Calculated properties

* SrCa8Sb6 (space group R-3), Sn substituting for Sb, 1 in 12: DFT-PBEsol cell parameter a 9.118 angstrom, unit-cell parameter c 20.31 angstrom, mean dopant–neighbour distance over the 7 closest atoms 3.221 angstrom, volume change per atom -1.211 %
* YSi2 (space group P6/mmm), As substituting for Si, 4.17% As: DFT-HSE06 average DOS within approximately ±0.4 eV of the Fermi level 0.426 states/eV per atom
* TaHf2S3Se3, substitutional vanadium impurity at the Ta site in a sheet, with 14.3% vanadium: DFT-PBEsol distance between the outermost atomic planes 3.117 angstrom, mean dopant–neighbour distance over the 6 closest atoms 2.510 angstrom, relative variation of the area per atom 0.282 %
* Pt2AgB (space group P21/m): DFT-PBEsol (remark: doubtful: it relaxed to a cell whose proportions differ from the given one's by over 8%) average DOS within approximately ±0.2 eV of the Fermi level 0.247 states/eV per atom, Hill-averaged shear modulus GH 58.55 GPa, E_Hill 160.2 GPa, νH 0.368, vL (polycrystal) 4.240 km s⁻¹, isotropic aggregate VS 1.936 km s⁻¹
* Hf3TiBr10I2 (space group Cm): r2SCAN+D3(BJ) mean atomic volume 32 Å3/atom
* MoTa3, (001) surface slab, approx. thickness: 11 Å, orientation: {332} (parent cubic basis): DFT-HSE06 average DOS within approximately ±0.2 eV of the Fermi level 0.708 states/eV per atom
* NiCoFe2 (space group No. 160), (11-20) surface, t_film = 7.4 Å: DFT-r2SCAN (remark: doubtful: the cells may differ in a second way, such as a distortion that only some of them made, so their differences needn't come from the stated change) average nearest-neighbor distance 2.380 angstrom, vertical distance between the film's topmost and bottommost nuclei 6.539 angstrom, closest atom–atom distance 2.291 angstrom
* Ni3La2Si2, (001) surface slab, roughly 12 angstroms thick, using the ordered phase's crystallographic axes: DFT-PBEsol average DOS within approximately ±0.2 eV of the Fermi level 0.698 states/eV per atom
* CoTiSi (space group No. 189), substitutional Mg impurity at the Co site (Mg_Co), 1 in every 9 substituted: DFT-HSE06 average DOS within approximately ±0.4 eV of the Fermi level 0.319 states/eV per atom
* L12 Ru3Nb, substitutional Al impurity at the Nb site (Al_Nb), with 12.5% aluminum: DFT-HSE06 average DOS within approximately ±0.4 eV of the Fermi level 0.835 states/eV per atom
* Sb2STe2, substitutional As impurity at the Te site (As_Te) (site 1 of 4) in a sheet, 1 in every 8 substituted: DFT-r2SCAN (remark: doubtful) vacuum work function 5.6 eV
* Bi3Ca5 (space group No. 193), neutral Ca on the Bi site (Ca_Bi), 32-atom simulation cell: DFT-PBEsol average DOS within approximately ±0.4 eV of the Fermi level 0.444 states/eV per atom